Au3SnBi3 (R-3) was studied in MACE-MPA-0 (machine-learned potential), where its lowest optical phonon at the zone centre (negative if imaginary) equals 10.42 cm⁻¹. Within vdW-DF2, BiRu3O6 (R3) is found to have a density of states within about 0.4 eV of the Fermi level of 0.663 states/eV per atom. The (1 0 0) facet of Al4 Ni3 Ti1 (I4/mmm) (7.7 Å thin film) was studied in PBEsol, where its work function equals 4.55 eV. Ru substituting for Co (site 6 of 8) in Co4Ni2Cu (P3m1) (12.5% Ru) was studied in r2SCAN (remark: doubtful), where its net spin moment of the cell equals 15.65 μB. Within PBEsol, Fe2 Mg1 (P6_3/mmc) is found to have a formation energy of 0.10 eV per atom. The (11-20) surface of SrPdSb (P-6m2) (11.3 Å film) was studied in optB86b-vdW (remark: doubtful: it includes the strain energy of another functional's geometry), where its surface energy equals 1.03 J/m². Within revTPSS, Co2 S1 Sb2 Te1 (P2_1) (remark: doubtful: it includes the strain energy of another functional's geometry) is found to have a formation energy of -0.25 eV per atom. Within r2SCAN, HfTi3Sn2 (Amm2) is found to have a volume of 19.2 Å³ per atom. Within PBEsol, Ge2 Pt3 (Cmcm) is found to have a density of states within about 0.4 eV of the Fermi level of 0.384 states/eV per atom. Within PBEsol+DMFT, a Mn-for-Cr substitution in Cr1 Rh7 (Fm-3m) (1 out of 4) is found to have a largest lasting moment of a d shell in the paramagnet of 3.823 μB and a largest instantaneous moment of a d shell of 3.954 μB. A Ge-for-Si substitution (next to 6 Fe, 1 Ir and 6 Si) in Fe3 Ir1 Si4 (R3) (1 out of 16) was studied in optB86b-vdW, where its density of states within about 0.4 eV of the Fermi level equals 0.756 states/eV per atom, its spin polarisation near the Fermi level equals 2.04 %, its net spin moment of the cell equals 5.134 μB and its largest spin moment on one atom equals 0.564 μB. The (1 0 0) facet of La1 Sb2 (P4/nmm) (9.0 Å thin film) was studied in PBEsol, where its density of states within about 0.2 eV of the Fermi level equals 0.307 states/eV per atom. A Zn-for-Pt substitution in Pd1 Pt2 Rh1 Sc4 (R-3m) (1 out of 8) was studied in HSE06, where its density of states within about 0.4 eV of the Fermi level equals 0.433 states/eV per atom. Sr3CaIr2Rh6 (R3m) was studied in PET-OMAD-S (machine-learned potential), where its formation energy equals -0.25 eV per atom. La2 O7 Si2 (C2/m) was studied in r2SCAN, where its mean electron effective mass equals 0.68 electron masses. The (11-20) surface of HgAs2 (P-3m1) (7.4 Å film) was studied in vdW-DF3-opt2 (remark: doubtful: it includes the strain energy of another functional's geometry), where its surface energy equals 0.36 J/m². A neutral Rh vacancy in Mg3 Rh4 Ti1 (P4/mmm) (32-atom host supercell) was studied in TM, where its density of states within about 0.4 eV of the Fermi level equals 0.410 states/eV per atom. Within r2SCAN, the (1 0 0) facet of Pb4 Se5 Sn1 (Immm) (6.4 Å thin film) is found to have a surface energy of 0.56 J/m². Within r2SCAN, Ca1 O3 Pd1 (Cmcm) is found to have a volume of 11.3 Å³ per atom. Li1 Na1 Rb2 Te2 (P-4m2) was studied in r2SCAN, where its bulk modulus equals 18 GPa. A neutral Ge vacancy (site 6 of 7) in Ge11 Si1 (R3) (48-site supercell, μ_Si at the Si-rich limit) was studied in PBEsol, where its formation energy equals 2.28 eV. The (11-20) facet of N1 O2 Ti6 (P-31m) (10.2 Å thin film) was studied in r2SCAN+D3(BJ), where its work function equals 3.54 eV. Ga1 Hf2 N1 (P6_3/mmc) was studied in PBEsol, where its volume equals 15.1 Å³ per atom. The (1 1 0) facet of Co1 Cu3 Ni1 (I4mm) (5.3 Å thin film) was studied in PBEsol, where its work function equals 4.81 eV. A Hf-for-Y substitution in O1 Sc6 Y2 (Fm-3m) (1 out of 8) was studied in r2SCAN+D3(BJ), where its substitution energy equals -0.12 eV. Within PBEsol, a neutral In-on-Sn antisite defect in Ba5 In2 Sn1 (Fmmm) (32-atom host supercell) is found to have a density of states within about 0.4 eV of the Fermi level of 1.095 states/eV per atom. Within mBEEF, Hf2 Sn1 (I4/mmm) is found to have a density of states within about 0.2 eV of the Fermi level of 0.511 states/eV per atom and a mean Fermi velocity of 3.454 10⁵ m/s. Cd1 In1 Sc2 (C2/m) was studied in PET-MAD-S 1.6 (machine-learned potential), where its shear modulus (Hill average) equals 33.45 GPa, its Young's modulus (Hill average) equals 85.85 GPa, its Poisson's ratio (Hill average) equals 0.283, its longitudinal speed of sound in a polycrystal equals 4.305 km/s, its transverse speed of sound in a polycrystal equals 2.367 km/s and its elastic Debye temperature equals 280.1 K. Within optB88-vdW, a neutral Ge vacancy (site 2 of 2) in Au1 Ge3 Sr2 (Fmmm) (24-atom cell, μi = μi(pure element)) (remark: doubtful: it includes the strain energy of another functional's geometry) is found to have a formation energy of 1.20 eV. AlMo6 (C2/m) was studied in mBEEF, where its density of states within about 0.4 eV of the Fermi level equals 0.642 states/eV per atom. The (1 1 0) facet of Ag1 Ca1 La1 Y1 (P4mm) (5.1 Å thin film) was studied in PBEsol, where its surface energy equals 0.77 J/m². A slab model of the (010) surface of Co1 Fe1 Si1 (about 7 Å thick, with rhodium in place of the outermost cobalt) was studied in HSE06, where its net magnetic moment equals 1.15 μB per atom.